| Formula | Symmetry | Method | Result |
|---|---|---|---|
| Co₆Ga₄Sn₃Ge | C2 | r2SCAN | crystal density 8.708 g cm⁻³; average distance from each atom to its closest neighbor 2.458 Å; lattice constant a 5.877 Å; b 11.71 Å; unit-cell parameter c 5.884 Å; interaxial angle β in the conventional cell 92.24 degrees |
| Mo₂Co₃Rh₃ | Pm | PBEsol | crystal density 11.20 g cm⁻³; average distance from each atom to its closest neighbor 2.550 Å; lattice constant a 5.255 Å; b 4.180 Å; unit-cell parameter c 5.256 Å; interaxial angle β in the conventional cell 119.6 degrees |
| In₁₀N₂As₃PSb₄ | Pm | PBEsol | crystal density 5.775 g cm⁻³; average distance from each atom to its closest neighbor 2.530 Å; lattice constant a 7.353 Å; b 4.248 Å; unit-cell parameter c 17.83 Å; interaxial angle β in the conventional cell 97.86 degrees |
| VFe₄S₄ | I4/m | PBEsol | crystal density 5.926 g cm⁻³; average distance from each atom to its closest neighbor 2.211 Å; lattice constant a 8.259 Å; unit-cell parameter c 3.308 Å; average distance between V and its 7 nearest neighbours 2.391 Å; average distance between Fe and its 7 nearest neighbours 2.370 Å |
| SrCa₃SiGe | Pm | HSE06 | crystal density 2.907 g cm⁻³; average distance from each atom to its closest neighbor 3.070 Å; lattice constant a 7.922 Å; b 4.893 Å; unit-cell parameter c 9.096 Å; interaxial angle β in the conventional cell 90.00 degrees |
| SnSTe | Pmc2₁ | r²SCAN+D3(BJ) | crystal density 5.545 g cm⁻³; average distance from each atom to its closest neighbor 2.707 Å; lattice constant a 3.895 Å; b 6.676 Å; average distance between Te and its 3 nearest neighbours 2.899 Å |
| Bi₂InSbSTe₅ | Pm | r²SCAN+D3(BJ) | crystal density 6.850 g cm⁻³; average distance from each atom to its closest neighbor 2.920 Å; lattice constant a 7.420 Å; b 4.249 Å; unit-cell parameter c 10.48 Å; interaxial angle β in the conventional cell 103.7 degrees |
| Y₂ScTi₃Pt₃ | Amm2 | r2SCAN | crystal density 8.802 g cm⁻³; average distance from each atom to its closest neighbor 2.651 Å; lattice constant a 4.563 Å; b 11.47 Å; unit-cell parameter c 6.859 Å; average distance between Sc and its 15 nearest neighbours 3.227 Å |